According to GGA-PBEsol, LuSi2NbO8 (I-4m2) (remark: without LO-TO splitting) has a maximum zone-center phonon frequency (no LO-TO splitting) of 1046 cm⁻¹.